First-principles data

Mg9ScZr8N18 (C2/m) by DFT (r2SCAN) => bulk modulus 188 GPa
Sr2Si5N8 (Pmn2_1) by DFT (r2SCAN) => static dielectric constant for point-charge screening 12.3
Sc3SiB6 (Pmma) by DFT (r2SCAN) => total magnetic moment per atom 0.0 μB per atom
hexagonal Y2O2S (P-3m1) by DFT (r2SCAN) => total magnetic moment per atom 0.0 μB per atom
Li2Hf4Sb4ON (P2/m) by DFT (r2SCAN) => average volume per atom 19 Å³/atom
Cr2TiO8 (C2/m) by r2SCAN+rVV10 => total magnetic moment per atom 0.0 μB per atom
LaNiF6 (P-1) by r2SCAN+U => maximum local magnetic moment 0.92 μB, μ0M 0.00 T, min(E_non-FM) − EFM -1 meV per magnetic atom
Sr5Nb2O10 (C222_1) by DFT (r2SCAN) => ΔEf -3.1 eV atom⁻¹
BiMn3(IO3)(SeO3)7 (P1) by hybrid DFT (HSE06) => average volume per atom 16 Å³/atom
Ca2MgMoO6 (R3) by hybrid DFT (HSE06) => calculated band gap 3.9 eV
SrCa2(OH)F5 (R-3m) by r2SCAN+U, at the ground state's structure => estimated 5d level depth (EC − E_5d) of divalent europium -0.05 eV
Ni4IrN (Cmmm) by DFT (r2SCAN) => total magnetic moment per atom 0.0 μB per atom
CoBe12 (I4/mmm) by DFT (r2SCAN) => total magnetic moment per atom 0.0 μB per atom
Ba8Ag2As2Se3S (P-4m2) by DFT (r2SCAN) => total magnetic moment per atom 0.0 μB per atom
C15 CaAl2 (Fd-3m) by DFT (r2SCAN) => total magnetic moment per atom 0.0 μB per atom
Na4CaCr3O12 (I-42d) by DFT (r2SCAN) => total magnetic moment per atom 0.0 μB per atom